Calculated properties

formula; space group; functional; result
Zr8B12SeS; P-6m2; DFT-r2SCAN; "ρ_ph(300 K) along the best-conducting direction (r2SCAN) 8.39 micro-ohm cm; ratio of the largest to the smallest principal resistivity calculated with r2SCAN 1.96; electrical resistivity due to phonon scattering at 77 K, calculated with Ziman's formula and the r2SCAN functional 0.62 micro-ohm cm; r2SCAN phonon-limited TCR at 300 K 0.475 % per K; Drude relaxation time at 300 K (r2SCAN) 39.6 fs; plasma energy ħω_p (r2SCAN) 3.51 eV"
Ti2CO; R-3m; DFT-r2SCAN; "ρ_ph(300 K) along the best-conducting direction (r2SCAN) 11.82 micro-ohm cm; ratio of the largest to the smallest principal resistivity calculated with r2SCAN 3.44; Ziman resistivity ρ_e-ph at T = 77 K 0.81 micro-ohm cm; r2SCAN phonon-limited TCR at 300 K 0.455 % per K; Drude relaxation time at 300 K (r2SCAN) 9.6 fs; plasma energy ħω_p (r2SCAN) 5.74 eV"